Computed values

With HSE06, we obtain for an O-vacancy defect close to the Al2O3 (amorphous)/ZnO(11-20) heterointerface (3.5 Å into the amorphous Al2O3 from interface 2, at a site bonded to 3 Al) (remark: one site in one model; one charge is only metastable; a nearby site is lower; a lower state of another sort isn't counted; not converged with the cell's size; a lower structure may be missing; this method missed its lab check) a thermodynamic charge transition level ε(+2/+1) referenced to the ZnO valence band maximum of 2.88 eV, a CTL (+2/+1) depth below the ZnO CBM of -0.35 eV, a thermodynamic transition level ε(+2/+1) relative to the valence band maximum of amorphous Al2O3 of 3.25 eV and an E_CBM(a-Al2O3) − ε(+2/+1) of 2.19 eV.